DFT results

At the r2SCAN level, a (10-1)-oriented GeSc6Se2Te3 surface (space group C2/m) (Sc termination above 2 Sc) shows a tensile surface stress τ averaged over in-plane directions of 1.7 N/m. At the r2SCAN level, a (110)-oriented C4Hf4Nb surface (space group I4/m) (half a plane of Nb termination above HfC) shows a perpendicular relaxation of the outermost niobium atoms away from the slab's central plane of -0.26 Å. According to r2SCAN, a neutral vanadium vacancy in Ca2O9V2 (space group C2/c) (V-rich) has a formation energy E_f of 12.1 eV. According to r²SCAN with HSE06 band edges, interstitial Sn in Ca2SnO4 (space group Pbam) has a spectral width of the emission at room temperature (h⁺ capture, initial q = +3) of 0.76 eV. According to HSE06, a H interstitial in calcium monophosphide (space group P-62m) has a (+/−) charge transition level above the VBM of 0.17 eV and a (+/−) charge transition level below the CBM of 0.84 eV. According to r2SCAN, a (011)-oriented Ga2Mg5Sr surface (space group Immm) (Sr termination above Mg and, on the other side, Mg termination above Ga) has a mean surface excess energy per unit area of 0.90 J m⁻² and an azimuthally averaged mean surface stress (tensile > 0) of 0.1 N/m. At the HSE06 level, N incorporated on the S sublattice in iridium(IV) sulfide (space group Pnma) (site 4c at 0.26 0.25 0.68) shows an acceptor ionization energy (0/−) of 0.05 eV and a (0/−) charge transition level below the CBM of 1.08 eV. At the r2SCAN level, the (100) surface of Sr2Ga2S5 (space group Pbca) (ending in half a plane of Sr2S2 over Ga, S, S, Ga, S, Sr2S2, S, Ga, S, S, Ga, Sr2S2 and Ga, from the bulk band edges) shows a conduction band minimum below the vacuum level of 1.7 eV. According to HSE06, a statistically disordered mixed crystal of Al0.369Ga0.631P (space group F-43m) has a calculated energy band gap of 2.3 eV. At the r2SCAN level, a random alloy of GdAl0.125Sc0.875O3 (space group Pnma) shows a mean magnitude of m_s(Gd) inside atomic spheres of 6.85 μB. At the HSE06 level, the (110) surface of AgAlGe2O6 (space group C2/c) (ending in half a plane of O over half a plane of O and Ag, from the bulk band edges) shows a conduction band minimum below the vacuum level of 5.5 eV. According to r2SCAN, a (110)-oriented Al3Fe4Ge surface (space group P4/mmm) (Al3Fe4Ge termination above Al3Fe4Ge) has a surface energy of 1.3 J m⁻². According to r²SCAN+rVV10, a (111)-oriented rocksalt lead(II) telluride surface (space group Fm-3m) (half a plane of Pb termination above Te) has a tensile surface stress τ averaged over in-plane directions of 0.2 N/m. At the r2SCAN level, a (100)-oriented Al2Fe5Si surface (space group I4/mmm) (Al2Fe5Si termination above Al2Fe5Si) shows a work function Φ of 4.7 eV. According to r²SCAN with HSE06 band edges, Cl on O's site in Mg3V2O8 (space group R-3m) (site 18h at 0.15 0.85 0.58, in the growth that favours it most) has a formation energy for E_F in the middle of the band gap of 1.29 eV. At the r²SCAN+rVV10 level, a statistically disordered mixed crystal of InAs0.622Sb0.378 (space group F-43m) shows a mixing energy per atom (ΔE_mix) of 16.4 meV/atom, an Ω (regular solution model) of 0.139 eV per shared site, a theoretical density of 5.65 g/cm3 and an excess volume over the linear Vegard interpolation between end members of -0.1 %.